PBE+D3(BJ) gives a sheet of CdI2-type platinum diselenide (1 layer) a conduction band minimum below the vacuum level of 4.3 eV. MACE-MPA-0 (machine-learned potential) predicts that Ag₂In₃(0001) (P3̄m1) (5.8 Å film) has a surface energy per unit area of 0.4 J m⁻².